Computed values

Re4YSi2 (P4_2/mnm), Ga-on-Si substitution (Ga_Si), 1 in 8 / HSE12s / DOS within ~0.4 eV of EF 0.353 states/eV per atom
Zr3S2Se4 (C2/m), two-dimensional (2D) nanosheet, 2 layers / HSE06+D3(BJ) (remark: doubtful) / electron effective mass 0.45 mₑ
BiCuBaAs (P4/nmm), neutral As-on-Cu antisite (As_Cu), 32-atom cell / r²SCAN / DOS within ~0.4 eV of EF 0.505 states/eV per atom
IrNb2Si2 (P4/mbm), (100) slab, 12.2 Å film / optB88-vdW (remark: doubtful: it includes the strain energy of another functional's geometry) / surface energy per unit area 2.4 J m⁻²